r2SCAN meta-GGA predicts that the (20-21) surface of Pd2Si in P-62m has a surface energy of 1.52 J/m².
r2SCAN meta-GGA predicts that Li7O3 in P-3m1 has an energy of formation of -1.77 eV per atom.
r²SCAN+DMFT at 600 K with a fixed double counting, paramagnetic gives Na6CaTi7Te14 in P-3 (double counting: fixed, bands: r2scan, kelvin: 600) a paramagnet's gap by DMFT of 0.0 eV, a paramagnet's largest lasting local moment along one axis by DMFT of 0.90 μB and a largest instantaneous local moment along one axis by DMFT of 1.68 μB.
r2SCAN meta-GGA gives Fe2Ni4N in Cmmm a volume of 10.6 Å³ per atom.
r2SCAN meta-GGA gives Ti2NbAl2 in Cmmm a largest atomic moment of 0.70 μB, a magnetisation of 0.00 T, a size of the spin polarisation at Fermi level of 0.00 % and a lead of parallel spins over the best other order of -5 meV per magnetic atom.
r2SCAN meta-GGA gives YZn2 in Imma a net moment of 0.00 μB per atom.
r²SCAN+U gives LiMgZnCoMn2O8 in Pmn21 a bulk modulus of 160 GPa.
r2SCAN meta-GGA predicts that La3GaO6 in Cmc21 has a density of 6.12 g/cm³, an energy above competing phases of -7 meV/atom and a cohesive energy of 6.50 eV/atom.
r²SCAN+rVV10 predicts that a (112) slab of LiTlBr4 in I-4 has a surface energy of 0.21 J/m².
r2SCAN meta-GGA gives Ca3Co5Al2Si5 in Pmm2 a net moment of 0.00 μB per atom.
r²SCAN+rVV10 gives CoHfS3 in Pnma a theoretical least direct gap of 0.39 eV.
r2SCAN meta-GGA gives Zr2Fe5SnB2 in P4/mbm a volume of 12.9 Å³ per atom.